Relaxed structures from a DFT study of the aqueous cleavage of the Si-O bond of Si(OH)3-OGa(OH)2(H2O) (a cluster model of a silicate of Ga) by H3PO4; 3 further explicit waters

They can include metastable forms and fragments. Learned potentials proposed many of the starting structures.

An intermediate (1 Ga, 16 H, 14 O, 1 P and 1 Si atoms, singlet), relaxed in B3LYP-D4 in a continuum of water:
33
pbc="F F F"
O -0.902 -2.44 1.083
Ga -0.589 -0.431 1.153
O -2.369 -0.179 0.174
O 1.135 -0.639 2.183
O 0.385 -0.378 -0.405
Si 0.312 0.4 -1.828
O 0.993 -0.286 -3.197
O -1.285 -0.345 -2.189
O -0.367 1.933 -1.977
O 3.864 2.491 -0.387
P 2.512 1.653 -0.077
O 2.006 1.212 -1.479
O 1.511 2.586 0.591
O 2.985 0.513 0.802
O -0.585 1.547 1.563
O -1.246 -2.952 -1.456
O -1.662 -0.563 2.901
H -0.152 -2.958 1.419
H -2.133 -0.243 -0.811
H 1.143 -0.278 3.083
H 1.897 -0.182 1.662
H 1.927 -0.053 -3.299
H -1.72 -0.05 -3.001
H -3.045 -0.853 0.354
H 3.716 3.264 -0.956
H -1.288 -2.03 -1.828
H 0.272 2.641 -1.818
H 0.257 2.006 1.169
H -1.357 2.012 1.203
H -2.1 -3.358 -1.67
H -1.037 -2.716 0.116
H -1.645 -1.428 3.345
H -1.432 0.1 3.575

An intermediate (1 Ga, 16 H, 14 O, 1 P and 1 Si atoms, singlet), relaxed in B3LYP-D4 in a continuum of water:
33
pbc="F F F"
O 0.304 3.434 1.164
Ga 0.094 1.748 0.46
O 0.42 2.159 -1.49
O -1.825 1.571 -0.004
O 1.82 0.848 0.491
Si 1.761 -1.012 0.414
O 1.708 -0.975 2.093
O 3.151 -1.019 -0.496
O 1.63 -2.742 0.343
O -0.857 -2.989 -0.246
P -0.963 -1.56 -0.931
O -0.773 -1.635 -2.417
O -2.249 -0.909 -0.463
O 0.238 -0.714 -0.29
O -2.532 -0.628 2.229
O -0.813 0.881 -3.373
O -0.349 0.838 2.2
H 0.514 4.08 0.474
H 1.359 2.084 -1.726
H -2.085 0.61 -0.239
H -2.104 2.133 -0.746
H 1.679 -1.849 2.51
H 3.502 -0.147 -0.725
H 2.239 -3.174 -0.274
H 0.104 -3.155 0.015
H -1.741 1.149 -3.456
H 0.369 0.197 2.426
H -2.519 -0.882 1.273
H -2.39 -1.452 2.718
H -0.838 -0.075 -3.093
H 2.449 1.23 1.123
H -1.205 0.303 2.242
H -0.097 1.651 -2.208
